DFT results

crystal, space group, case, method, remark, result
Co2Ni5Sn, "I4/mmm, tetragonal", -, PBEsol+SOC, -, electronic density of states near the Fermi level (within about 0.2 eV) 1.033 states/eV per atom; highest spin moment of any atom 1.670 μ_B; largest magnitude of the atomic orbital moment μ_L 0.082 μ_B
GdNi2P2, "I4/mmm, tetragonal", +1.6% strain applied along the [100] axis, DFT-HSE06, -, electronic density of states near the Fermi level (within about 0.2 eV) 0.224 states/eV per atom; spin polarization near E_F 4.40 %; highest spin moment of any atom 6.888 μ_B
BaSiZn, "P63/mmc, hexagonal", -, rMS-RPBEl, -, electronic density of states near the Fermi level (within about 0.2 eV) 0.257 states/eV per atom
HfMo2N2, Immm, -, DFT-HSE06, -, electronic density of states near the Fermi level (within about 0.2 eV) 0.328 states/eV per atom
Al6CoCu3, "P3m1, trigonal", -, r²SCAN-L, -, electronic density of states near the Fermi level (within about 0.2 eV) 0.186 states/eV per atom
PtCu3Al4, P4/mmm, -, DFT-PBEsol, -, electronic density of states near the Fermi level (within about 0.2 eV) 0.241 states/eV per atom
Sc2SbS, Pmmn, -, optB88-vdW, -, electronic density of states near the Fermi level (within about 0.2 eV) 0.537 states/eV per atom
AlIn2N2P, P3m1, +1.12% shear strain between [11-20] and [1-100], DFT-r2SCAN, -, electronic density of states near the Fermi level (within about 0.2 eV) 0.091 states/eV per atom; E(ε) − E(0) 0.303 meV/atom; shearing stress (τ) 0.498 GPa
MoTi2Zn2Zr, "Cmmm, orthorhombic", -1.5% strain applied along the [001] axis, DFT-r2SCAN, -, "electronic density of states near the Fermi level (within about 0.2 eV) 0.848 states/eV per atom; E(ε) − E(0) 1.157 meV/atom; uniaxial stress (+ tensile, − compressive) -1.538 GPa"
ordered Ba0.5Sr0.5NiZnGe2, "C222, orthorhombic", pressurized to 4 GPa, DFT-PBEsol, -, electronic density of states near the Fermi level (within about 0.2 eV) 0.477 states/eV per atom
Cu3InSnBi, R3, on the lattice of Au3InSnBi, OFR2, doubtful, electronic density of states near the Fermi level (within about 0.2 eV) 0.424 states/eV per atom
AlHfKO6Ti, "F-43m, cubic", -, DFT-HSE06, -, electronic density of states near the Fermi level (within about 0.2 eV) 0.277 states/eV per atom
Fe5Ge, "P-3m1, trigonal", (11-20) in-plane biaxial strain of +1%, DFT-PBEsol, -, electronic density of states near the Fermi level (within about 0.2 eV) 0.839 states/eV per atom; spin polarization near E_F -20.80 %; highest spin moment of any atom 2.382 μ_B; ⟨σ_∥⟩ (tension positive) 3.555 GPa
Se2Ti, "P63mc, hexagonal", "under biaxial strain of -3% in the (0001) plane, other dimensions fixed", r²SCAN+D3(BJ), -, electronic density of states near the Fermi level (within about 0.2 eV) 0.283 states/eV per atom; E(ε) − E(0) 20.62 meV/atom; ⟨σ_∥⟩ (tension positive) -4.736 GPa
VNi2Al, P4/mmm, +2% biaxial strain in the (001) plane, vdW-DF-cx, -, electronic density of states near the Fermi level (within about 0.2 eV) 0.952 states/eV per atom; average v_F 3.253 10⁵ m/s; E(ε) − E(0) 3.735 meV/atom; ⟨σ_∥⟩ (tension positive) 2.793 GPa
WCu3, Fm-3m, "-3.6% biaxial strain in the (001) plane, other dimensions held", WC, -, electronic density of states near the Fermi level (within about 0.2 eV) 0.544 states/eV per atom; average v_F 3.640 10⁵ m/s
double perovskite CuO6Sr2W, -, -, DFT-r2SCAN, -, electronic density of states near the Fermi level (within about 0.2 eV) 0.291 states/eV per atom
TiAlMo5, Fmm2, at 1.5 GPa, DFT-HSE06, -, electronic density of states near the Fermi level (within about 0.2 eV) 0.527 states/eV per atom
Hf2N4Sc3, "R-3m, rhombohedral", -0.5% strain applied along the [0001] axis, DFT-HSE06, -, "electronic density of states near the Fermi level (within about 0.2 eV) 0.245 states/eV per atom; E(ε) − E(0) 0.315 meV/atom; uniaxial stress (+ tensile, − compressive) -1.577 GPa"
GaPtTi4, "I422, tetragonal", -, MS-B86bl, -, electronic density of states near the Fermi level (within about 0.2 eV) 1.289 states/eV per atom
C3Hf2OSn2, "R-3m, rhombohedral", pressurized to 15 GPa, vdW-DF-cx, -, electronic density of states near the Fermi level (within about 0.2 eV) 0.313 states/eV per atom
AlPt8, "I4/mmm, tetragonal", -, v2-sregTM, -, electronic density of states near the Fermi level (within about 0.2 eV) 0.895 states/eV per atom
CoZn5Zr, "P4/mmm, tetragonal", (001) in-plane biaxial strain of -2.4%, DFT-PBEsol, -, electronic density of states near the Fermi level (within about 0.2 eV) 0.706 states/eV per atom; E(ε) − E(0) 4.382 meV/atom; ⟨σ_∥⟩ (tension positive) -1.911 GPa
AsBa2GeSb, "P21/m, monoclinic", lattice fixed to that of Ba2SbSnAs, r²SCAN+rVV10, doubtful, electronic density of states near the Fermi level (within about 0.2 eV) 0.092 states/eV per atom